CsAl(CN2)2 in P4122
functional: r2SCAN
magnetization M: 0.00 μB/atom

Zn2WO4 in C2/c
functional: r²SCAN+U
magnetization M: 0.00 μB/atom

Sr11GaSb9 in Iba2
functional: r²SCAN+rVV10
magnetization M: 0.00 μB/atom

Li8AlN in P3m1
functional: r2SCAN
magnetization M: 0.00 μB/atom

PtRh2O5 in C2/c
functional: HSE06
magnetization M: 0.00 μB/atom

CaPt3O7 in R-3
functional: r2SCAN
magnetization M: 0.00 μB/atom

SnBi3As6 in R3m
functional: r²SCAN+rVV10
magnetization M: 0.00 μB/atom

Sn3As2Se in Immm
functional: r2SCAN
magnetization M: 0.00 μB/atom

Li2SiP2 in Fdd2
functional: r2SCAN
magnetization M: 0.00 μB/atom

ordered HfTe0.75Se1.25 in P3m1
functional: r2SCAN
magnetization M: 0.00 μB/atom

Ge5Si in C2221
functional: r²SCANh
magnetization M: 0.00 μB/atom

CoSnTa2O8 in P-421m
functional: r²SCAN+U
magnetization M: 0.00 μB/atom

BaSrSn2Ge2Sb2As2 in P42
functional: HSE06
magnetization M: 0.00 μB/atom

YInN2 in Pna21
functional: r2SCAN
magnetization M: 0.00 μB/atom

ZrNbMoO6(AsO4) in P42
functional: r²SCAN+rVV10
magnetization M: 0.00 μB/atom

La3Ru4Ir4B6 in Fmmm
functional: r2SCAN
magnetization M: 0.00 μB/atom

Ti7MnFe16Si8 in I4mm
functional: r2SCAN
remark: the magnetic order is undecided
magnetization M: 0.09 μB/atom

AgBSe2 in I-42d
functional: r²SCAN+rVV10
magnetization M: 0.00 μB/atom

Bi2Te3 in Fddd
functional: HSE06
magnetization M: 0.00 μB/atom

scandium dodecaboride (ScB12) in Fm-3m
functional: r2SCAN
magnetization M: 0.00 μB/atom

Na3Au2InO4 in I222
functional: r2SCAN
magnetization M: 0.00 μB/atom

Cs4NiVO6 in P-1
functional: r²SCAN+U
remark: the magnetic order is undecided
magnetization M: 0.08 μB/atom

LiCu2Mn6Te9 in Imm2
functional: r2SCAN
magnetization M: 1.50 μB/atom

ordered In0.75Al0.25As in P-43m
functional: r²SCAN+rVV10
magnetization M: 0.00 μB/atom